DFT results

| Compound | Symmetry | Case | Theory | Remark | Result |
|---|---|---|---|---|---|
| zincblende gallium arsenide | - | silicon incorporated on the arsenic sublattice next to silicon incorporated on the arsenic sublattice (Si(As)–Si(As)), q = 0 | r2SCAN | the ground state's spin is unsure | Bader effective charge of an individual Ga atom at a distance of 1.5 Å from the defect center 0.37 e; mean Bader charge per atom for 4 Ga atoms lying 3.1 Å from the defect center 0.49 e; mean Bader charge per atom for 3 As atoms lying 3.5 Å from the defect center -0.66 e; mean Bader charge per atom for 2 Ga atoms lying 4.2 Å from the defect center 0.50 e; mean Bader charge per atom for 2 As atoms lying 4.5 Å from the defect center -0.66 e; Bader effective charge of an individual As atom at a distance of 5.3 Å from the defect center -0.65 e |
| clean (010) surface of β-Ga₂O₃ | - | surface Ga atom (bonded to H and 3 O; 0.1 Å above the adsorbate-free surface's top heavy atom) beside reacted GeH4 (split into GeH3 (on O) and H (on Ga)), θ = 0.73 nm⁻² | r²SCAN on r²SCAN+rVV10 geometries | the surface is metastable, as it has a lower form; other products may be lower | Ga Bader charge (ground state) 1.63 e; atoms-in-molecules (AIM) charge on Ga with the core vacancy present and its charge counted 2.02 e |
| CuAu-I ordered InGaAs2 | P-4m2 | C on As's site next to Sn on In's site, In and Ga in alternate (001) planes (the real alloy is mostly random), charge 0 | r2SCAN | - | mean Bader charge per atom for 2 Ga atoms lying 2.7 Å from the defect center 0.82 e; Bader effective charge of an individual In atom at a distance of 2.8 Å from the defect center 0.81 e; Bader effective charge of an individual As atom at a distance of 3.2 Å from the defect center -0.69 e; mean Bader charge per atom for 2 As atoms lying 3.3 Å from the defect center -0.69 e; mean Bader charge per atom for 2 As atoms lying 4.1 Å from the defect center -0.70 e; mean Bader charge per atom for 2 As atoms lying 4.2 Å from the defect center -0.70 e |
| monoclinic ZrO2 | P21/c | Cl on O's site next to Ga on Zr's site, charge 0, on the O site with 3 Zr at 2.05 to 2.16 Å, atom: Ga with 5 O at 1.89 to 2.10 Å and 1 Cl at 2.31 Å, part of the defect | r2SCAN | - | net Bader charge on Ga in the ground state 1.96 e |